Hf$_{2}$TiVO$_{8}$ [#12] | HSE06 | maximum local spin moment: 0.998 Bohr magnetons